Simulation summary

formula, space group, case, functional, C_Q(⁶⁹Ga) [MHz], quadrupole asymmetry parameter, Voronoi atomic spin population ρ [electrons], s-orbital spin population in the atom's PAW sphere [electrons], p-orbital spin population in the atom's PAW sphere [electrons], d-projected spin magnetization within the atom's PAW sphere [electrons]
wurtzite GaN, P63mc, "B on Ga's site next to Mn on Ga's site, charge 0, spin 2, about C1 symmetry, nucleus: Ga with 4 N at 1.92 to 1.95 Å, 3.2 Å from the atom with the most spin", HSE06, 1.39, 0.13, 0.009, 0.003, 0.004, 0.002